Calculated properties

Task: estimate the r²SCAN result for Tl₄MoS₄ [#215] (remark: doubtful).
Answer: V/N 29 A^3/atom

Q: What does rev-vdW-DF2 give for ordered GaTe₀.₅Se₀.₅ [#186] ((0001) biaxial strain, ε = +1.6%)?
A: The lowest zone-centre optic mode frequency (negative when imaginary) is 22.20 cm⁻¹.